Calculated properties

Formula & Symmetry & Theory & Remark & Magnetic moment per atom [Bohr magnetons per atom] \\
\hline
Au2RuO6 & P4_2/nnm & r2SCAN meta-GGA & - & 0.00 \\
SrCa2LaNiFeNb2O12 & Cc & r2SCAN meta-GGA & - & 0.00 \\
Ti2TaCN2 & Immm & r2SCAN meta-GGA & - & 0.00 \\
Hg3IrO6 & R-3c & r2SCAN meta-GGA & - & 0.00 \\
SrC3 & R-3m & r2SCAN+rVV10 & - & 0.00 \\
AgCuPtS2 & P2 & r2SCAN+rVV10 & - & 0.00 \\
Na3MoF6 & P21/c & r2SCAN meta-GGA & the magnetic order is undecided & 0.30 \\
Fe2O(SO4)2·8H2O & P-1 & r2SCAN+U & - & 0.00 \\
CuAl2Sn2P5 & C2 & r2SCAN meta-GGA & - & 0.00 \\
ZnPdScF7 & P-1 & r2SCAN meta-GGA & - & 0.00 \\
Th3IrH4O4 & P4/mmm & r2SCAN+rVV10 & - & 0.00 \\
LaV2Cu2 & R-3m & r2SCAN meta-GGA & the magnetic order is undecided & 0.10 \\
CaCrO3 & P4/mbm & r2SCAN+U & - & 0.00 \\
NbV5AuSn & Pmm2 & r2SCAN meta-GGA & the magnetic order is undecided & 0.14 \\
HfNbMn3Ge & P63mc & r2SCAN meta-GGA & - & 0.00 \\
ZrPt3Si & P4/nmm & r2SCAN meta-GGA & - & 0.00 \\